1. Ta4CoNi [Cmme]: HSE (remark: doubtful: it includes the strain energy of another functional's geometry) formation energy -0.14 eV per atom
2. YPdAu4 [F-43m]: GGA-PBEsol formation energy -0.48 eV per atom
3. monoclinic lanthanum scandium bismuth sulfide La₂Sc₄Bi₂S [Cm, monoclinic]: GGA-PBEsol formation energy -0.79 eV per atom
4. orthorhombic SbFeO₃ [Pnma, orthorhombic]: r²SCAN (remark: not the ground state) formation energy -1.37 eV per atom